With r2SCAN molecular dynamics, we obtain for the recoil ejection of O from the surface of O/Al(100) at a coverage of 0.8 atoms/nm² (outermost surface O, 3-fold coordinated to Al, one run after a 9.129 eV kick straight out along the normal, lateral cell area 1.27 nm², 0 K) a magnetisation integrated within the O's atomic spheres at t = 5.24 fs of 0.00 μB, a magnetisation integrated within the O's atomic spheres at t = 11.12 fs of 0.00 μB, a magnetisation integrated within the O's atomic spheres at t = 17.1 fs of 0.68 μB, a magnetisation integrated within the O's atomic spheres at t = 26.12 fs of 1.05 μB, a magnetisation integrated within the O's atomic spheres at t = 36.97 fs of 1.18 μB and a magnetisation integrated within the O's atomic spheres at t = 47.34 fs of 1.25 μB.